DFT results

compound, symmetry, theory, thermoelectric power of the undoped crystal at 900 K with density-of-states scattering [uV/K]
Se2SmTl, R-3m, HSE06, 900